Computed values

monoclinic Li2CaUTe4 (P2/m) / r²SCAN+rVV10 / Li–Te nearest-neighbor distance: 2.99 angstrom / U–Te nearest-neighbor distance: 3.03 angstrom / Ca–Te nearest-neighbor distance: 3.13 angstrom
Na2HfSe3 (C2/m) / r2SCAN / Vzz at the Hf nucleus: -1.86 ×10²¹ V/m² / EFG asymmetry (Hf): 0.27 / size of the Hf NMR quadrupolar coupling CQ: 152 MHz / max. NQR freq. (Hf): 32.3 MHz
orthorhombic Ba8Au2In3 (Cmmm) / r2SCAN / average atomic basin volume of barium from Bader analysis: 35.6 Å3 / average atomic basin volume of gold from Bader analysis: 49.5 Å3 / average atomic basin volume of indium from Bader analysis: 52.4 Å3
cubic ScRuRhSb (F-43m) / r2SCAN / average volume per atom: 16.4 A^3/atom
VFe2Ni (P4/mmm) / r2SCAN / ρλ figure of merit along the worst transport axis: 12.7 ×10⁻¹⁶ Ω m² / current spin polarization: -48 %
orthorhombic LaBi3O4Br4 (Amm2) / r²SCAN shifted to the HSE06 gap + SOC / static index of refraction (electronic only): 2.40 / ε∞: 5.78 / n at 589 nm: 2.54 / Δn(λ → ∞): 0.192 / birefringence at a wavelength of 589 nm: 0.229 / constringence: 12
rhombohedral K2PuPd3H12 (R-3m) / r2SCAN / average Bader charge of K: 0.83 e / average Bader charge of Pu: 1.78 e / average Bader charge of Pd: 0.08 e / average Bader charge of H: -0.31 e
SrCu6Ga4 (P-6m2) / r2SCAN / unscreened plasma frequency: 5.64 eV / rms Fermi velocity ⟨v_F²⟩^(1/2): 7.22 ×10⁵ m/s / interconnect figure of merit ρλ: 12.0 ×10⁻¹⁶ Ω m² / min. plasma freq.: 5.02 eV / maximum plasma frequency: 6.71 eV / electrical resistivity times electron mean free path (ρ·λ) for transport along the best axis: 9.09 ×10⁻¹⁶ Ω m²
orthorhombic Ba2AlSnS5 (Cmc21) / r²SCAN+rVV10 / ΔHf: -1.61 eV/atom
orthorhombic VFe2Rh3 (Cmmm) / r²SCAN + SOC / orbital moment of V for c-axis magnetisation: -0.001 μ_B / orbital moment μL of V for spins parallel to the a axis: -0.013 μ_B
cubic Y12Ni6P (Im-3) / r2SCAN / interband contribution to ε2 at 3 eV: 14 / interband contribution to ε2 at 5 eV: 5.3
trigonal SrTmNpO6 (P-31c) / r2SCAN (remark: 4f levels left out) / formation energy relative to the convex hull: 93 meV per atom / density: 6.83 g/cc
tetragonal Sr2Zn3Ga4Sn (P-4m2) / r2SCAN / unscreened plasma frequency: 4.85 eV / rms Fermi velocity ⟨v_F²⟩^(1/2): 8.30 ×10⁵ m/s / interconnect figure of merit ρλ: 18.8 ×10⁻¹⁶ Ω m² / min. plasma freq.: 2.38 eV / maximum plasma frequency: 5.70 eV / electrical resistivity times electron mean free path (ρ·λ) for transport along the best axis: 14.1 ×10⁻¹⁶ Ω m²
ErPdPb (P-62m) / r2SCAN / average atomic basin volume of erbium from Bader analysis: 16.6 Å3 / average atomic basin volume of palladium from Bader analysis: 23.4 Å3 / average atomic basin volume of lead from Bader analysis: 26.3 Å3
BaTeS3 (Pna21) / r²SCAN + SOC / energy separation of the spin-split valence bands: 19 meV / valence-band spin-splitting constant: 0.33 eV Å / conduction-electron spin splitting: 54 meV / CB spin-splitting coefficient α: 0.73 eV Å
tetragonal Sc4MgPt5 (P4/mmm) / r2SCAN / DOS(EF) (with SOC): 0.47 per eV per atom / binding energy per atom relative to free atoms (SOC included): 5.55 eV/atom
orthorhombic SrSmCuSe2S (Cmcm) / HSE06 (remark: 4f levels left out) / computed E_gap: 1.83 eV
tetragonal La2Pt4Si3Sb (P-4m2) / r2SCAN / ΔHf: -1.07 eV/atom
monoclinic Ta2RuPt6 (C2/m), Ru-99 Moessbauer spectrometry / r2SCAN / Ru isomer shift relative to Ru metal: -0.24 mm/s / signed quadrupole coupling constant (QCC) of Ru: -0.38 mm/s / Vzz at the Ru nucleus: -4.90 ×10²¹ V/m² / EFG asymmetry (Ru): 0.39
trigonal Ac2GeCl2 (P-3m1) / r²SCAN+rVV10 / me* (∥ ab): 0.35 m_0 / c-axis electron effective mass: 0.56 m_0
monoclinic VF4 (vanadium tetrafluoride) (C2/c) / r²SCAN+U+rVV10 / V–F nearest-neighbor distance: 1.71 angstrom
tetragonal YFeCoP2 (I-4m2) / r2SCAN / fractional change in magnetic moment per fractional change in volume: 2.81 / bulk modulus under hydrostatic loading: 132 GPa
rhombohedral Ca4ZnGa2 (R-3m) / r2SCAN / Zn 3d orbital occupancy per atom: 10 / barycentre of the filled part of the Zn 3d band referenced to the Fermi energy: -7.14 eV / Ga 4s orbital occupancy per atom: 1.6 / barycentre of the filled part of the Ga 4s band referenced to the Fermi energy: -5.72 eV / Ga 4p orbital occupancy per atom: 3.6 / barycentre of the filled part of the Ga 4p band referenced to the Fermi energy: -0.97 eV
monoclinic C14H14O2S2 (C2/c) / r²SCAN+rVV10 / formation energy relative to the convex hull: 178 meV per atom / E_coh: 4.89 eV/atom / density: 1.51 g/cc
orthorhombic Sr4FeRuO8 (Cmmm) / r²SCAN+U shifted to the HSE06 gap / static index of refraction (electronic only): 2.24 / ε∞: 5.03 / n at 589 nm: 2.49 / Δn(λ → ∞): 0.083 / birefringence at a wavelength of 589 nm: 0.173 / direct absorption onset at α = 1 μm⁻¹: 2.14 eV
Eu(OH)Br (C2/m) / r2SCAN / energy separation to the next valence band of the same spin: 0.00 eV
orthorhombic Ag2BiAlSe4 (Pmn21) / r²SCAN+rVV10 shifted to the HSE06 gap / index of refraction for a-polarized light (589 nm): 3.95 / refractive index for 589 nm light polarised parallel to the b-axis: 3.01 / index of refraction for c-polarized light (589 nm): 3.45
orthorhombic Sr4Zr3O10 (Pbca) / r²SCAN + SOC / energy separation of the spin-split valence bands: 0.00 meV / valence-band spin-splitting constant: 0.00 eV Å / conduction-electron spin splitting: 0.00 meV / CB spin-splitting coefficient α: 0.00 eV Å
tetragonal Y2MgZr (P4/mmm) / r2SCAN / bulk modulus B: 47 GPa
monoclinic CsMgSbTe3 (P21/m) / r²SCAN+rVV10 / average volume per atom: 39.0 A^3/atom
Ba2UO2(PO4)2 (P-1) / HSE06 / computed E_gap: 4.23 eV
orthorhombic Na2NiVF7 (Imma) / r²SCAN+U / shear modulus G: 35.2 GPa / modulus of elasticity in tension: 89.5 GPa / Poisson's ratio: 0.27 / density: 3.48 g/cc / bulk modulus under hydrostatic loading: 65.0 GPa / universal anisotropic index: 0.13